{"formula": "triclinic ordered Cs2Na1.5Li0.5SiO4", "sg": "#1", "xc": "MACE-MPA-0 (machine-learned potential)", "remark": "doubtful: the cell and its end members may not have kept one structure", "mixing enthalpy with respect to P-1 Cs2Li2SiO4 and P-1 Cs2Na2SiO4 [meV atom⁻¹]": 9.354}
{"formula": "Cs4NaLi3Si2O8", "sg": "P1", "xc": "DFT-PBEsol", "remark": "doubtful: it includes the strain energy of another functional's geometry", "mixing enthalpy with respect to P-1 Cs2Li2SiO4 and P-1 Cs2Na2SiO4 [meV atom⁻¹]": 16.67}